Within r2SCAN+rVV10, a C atom (bonded to O and Mo; one of 3 alike) of intact adsorbed Mo(CO)6 on bare W(110) (coverage 0.88 per nm²) (remark: at best metastable, as a reacted form is lower) is found to have a length of the C–O bond of 1.14 Å, a length of the C–Mo bond of 2.07 Å and a height z (z = 0 at the top heavy atom of the adsorbate-free surface) of 3.7 Å. Within r2SCAN+rVV10, a C atom (in C5H8O2; bonded to O and 2 C, and to C of the surface) of reacted acetylacetone (enol) (turned into C6H11O2 (with CH3 from the slab, on Si)) on α-cristobalite SiO₂(101) with OSiMe3 and OH coverages of 2.4 and 2.4 nm⁻² (θ = 0.61 nm⁻²) (remark: one of several forms of this termination; other products may be lower) is found to have a length of the C–O bond of 1.45 Å, a minimum C–C bond length of 1.51 Å, a longest C–C bond length of 1.52 Å, a d(C–C) to the surface of 1.53 Å and a height z (z = 0 at the top heavy atom of the adsorbate-free surface) of -0.4 Å.